Simulation summary

[PET-MAD-S 1.6 (machine-learned potential)] Al2InB3N6 [P31m]: mean atomic volume = 9 Å³ per atom
[GGA-PBEsol] PdNi5 [P2/m]: minimum optical phonon frequency ω_min at the Γ point (imaginary modes negative) = 103.4 cm-1
[r²SCAN] Bi2O3 [R-3c] (remark: doubtful: it includes the strain energy of another functional's geometry): formation enthalpy = -1.3 eV/atom; vs measured: Bi2O3 (P21/c): formation enthalpy -137.8 kcal/mol
[r²SCAN] Si3Ge3N8 [C2]: polycrystalline longitudinal sound velocity = 9.461 km s⁻¹, S-wave velocity of the polycrystalline material = 5.363 km s⁻¹, θD^el = 813.9 K